First-principles data

| compound | case | theory | nearest-neighbour distance from the molecule's O to surface Zr [Å] | nearest-neighbour distance from the molecule's O to surface H [Å] | nearest-neighbour distance from the molecule's H to surface O [Å] | total Bader charge of the adsorbed molecule [e] |
|---|---|---|---|---|---|---|
| hydroxylated monoclinic ZrO2(-111), with 4.5 bridging OH per nm² | H2O adsorbed on a full inhibitor layer of aniline (bound by aniline + OH* → C6H6N* + H2O; 2.3 per nm²), 1.33 nm² cell | r2SCAN+rVV10 | 2.33 | 2.11 | 2.19 | 0.01 |